## Pu2Pd2In in No. 127
PBEsol+D3(BJ) results
remark: not the ground state
magnetic moment: 2.15 μB/atom

## PtCo3Ni in No. 160, +1.5% [010] uniaxial strain
HSEsol results
magnetic moment: 1.42 μB/atom